Crystal; System; Functional; Remark; Result
elementary step CCHCHCCCHO* + O* → CCHCHCCCO* + OH* on Mo(111); -; RPBE//rev-vdW-DF2; not checked against measurements; reaction energy (each species adsorbed separately) 0.08 eV
clean ruthenium (0001) surface; "reaction Ru(EtCp)(NC4H4) → C11H12NRu* + H* (by C-H scission; Ru(EtCp)(NC4H4) = (ethylcyclopentadienyl)(pyrrolyl)ruthenium) at a full inhibitor layer of acetylacetone (enol) (bound by Hacac → C5H7O2* + ½ H2; 2.5 per nm²), surface cell area 1.57 nm²"; r2SCAN+rVV10; "not checked against measurements; a spectator ligand has slipped on or left its metal; other bonds change too; the inhibitors move aside, over an unknown barrier"; reaction energy (from the separated reactants to the adsorbed products) 0.73 eV
clean copper (111) surface; reaction HfCpCl3 → Hf(C5H5)Cl2* + Cl* (HfCpCl3 = trichloro(cyclopentadienyl)hafnium), surface cell area 0.88 nm²; rev-vdW-DF2//r2SCAN+rVV10; not checked against measurements; reaction energy (from the separated reactants to the adsorbed products) -0.76 eV
elementary step IrF4* + * → IrF3* + F* on Ir(111); -; RPBE//rev-vdW-DF2; this method puts whole depositions too far uphill; reaction energy (each species adsorbed separately) -0.63 eV
amorphous-phase ZrO2; reaction Zr-O + NH3 → Zr-NH2 + H-O of one molecule with one Zr-O bond, local geometry of one bond selected for a low transition state: length 2.02 Å, Zr–O–Zr angles involving it 130° and 132°, 6 O nearest neighbours at the attacked Zr, 3 Zr at the leaving O; rev-vdW-DF2 on r2SCAN+rVV10 geometries; "the same calculation in r2SCAN+rVV10 missed its lab check on reaction energies; a learned potential made the glass; other bonds change too; the search is unsure in glasses with a metal; the attacked bond doesn't fully break"; reaction energy (from the free gas and the empty glass, negative if favourable) 0.47 eV
H atom transfer from adsorbed CNH2 to the Si-terminated C54-TiSi2(111) surface, leaving CNH*; -; rev-vdW-DF2; "not checked against measurements; the surface itself rearranges"; reaction energy (each species adsorbed separately) 0.06 eV
bond scission in Ta(NH3)I* to give TaI* and NH3* on the N-terminated ε-TaN(10-11) slab; -; RPBE//rev-vdW-DF2; this method puts whole depositions too far uphill; reaction energy (each species adsorbed separately) -0.40 eV
elementary step CoH(PF3)2* + * → Co(PF3)2* + H* on Co(0001); -; r2SCAN+rVV10//rev-vdW-DF2; "this method puts whole depositions too far uphill; a bond is so stretched that an adsorbate may be little more than its pieces; a ligand is bound by another atom than usual"; reaction energy (each species adsorbed separately) -0.60 eV
dissociation step *CF3C(O)CO → *CF3CO + *CO on the (211) facet of Rh; -; RPBE//rev-vdW-DF2; not checked against measurements; reaction energy (each species adsorbed separately) -1.31 eV
reaction SiHCl2(a) → SiCl2(a) + H(a) on RhSi(011) in the MnP structure with Si termination (axes b < a < c); -; RPBE//rev-vdW-DF2; not checked against measurements; reaction energy (each species adsorbed separately) -0.19 eV
the reaction NH2NH* → NH2N* + H* on N/Ti-terminated TiN(100); -; RPBE//rev-vdW-DF2; not checked against measurements; reaction energy (each species adsorbed separately) 1.12 eV
amorphous Si3N4 with 4.3 NH2 and 4.3 NH per nm²; etch step (*N)2(*NH)Si(NH2) + H2O(g) → (*N)2(*NH)Si(OH) + NH3(g) (H2O replacing NH2), at the Si that starts bonded to N at 1.71, N at 1.71, N at 1.81 and N at 1.85 Å, whose 1.71 Å bond breaks, 1.16 nm² cell; rev-vdW-DF2//r2SCAN+rVV10; "not checked against measurements; its edge-sharing tetrahedra may be unusually reactive; one patch of a glass that a learned potential made; one site of one small amorphous model; other bonds change too; the surface is metastable, as it has a lower form"; "reaction energy (from the separated reactants to the separated products) -0.26 eV; reaction energy (from the separated reactants to the adsorbed products, before desorption) -0.81 eV"
cleavage of hydrogen from surface-bound SiHCl, with SiCl and H both staying adsorbed, on TaSi2(10-12) terminated by silicon; -; r2SCAN+rVV10//rev-vdW-DF2; not checked against measurements; reaction energy (each species adsorbed separately) -0.35 eV
bond-breaking step that turns adsorbed SiH2F2 into adsorbed SiHF2 plus hydrogen adatom on Ni/Si-terminated NiSi(111); -; rev-vdW-DF2; not checked against measurements; reaction energy (each species adsorbed separately) -1.14 eV
Re(0001) with 1.0 Cl per nm² on its terrace; etch step *ReCl2 + *Cl → ReCl3(g) (the Re is an adatom, and takes Cl from the terrace), 1.05 nm² cell; RPBE//r2SCAN+rVV10; "not checked against measurements; the open-shell product is less sure"; "reaction energy (to the separated products) 4.47 eV; desorption energy of the gaseous product 3.55 eV"
the reaction Al(Me-amd)I2* → AlI2* + Me-amd* on Al/Sc-terminated Al3Sc(111); Me-amd: N,N'-dimethylacetamidinate; RPBE//rev-vdW-DF2; "this method puts whole depositions too far uphill; an adsorbate has partly split"; reaction energy (each species adsorbed separately) 0.57 eV